With rev-vdW-DF2, we obtain for the loss of one I atom from adsorbed SiClI to the Si/Ti-terminated Ti5Si3(0001) surface, leaving SiCl* and I* (remark: the program warned about an electronic state; further bonds break past the saddle) a Si-I separation at the saddle point for the dissociating bond of 3.35 Å, a magnitude of the TS imaginary frequency with the slab atoms held fixed of 42 1/cm, a net Bader charge of the adsorbate at the transition state of -0.91 e and a ZPE correction to the forward barrier of -0.02 eV.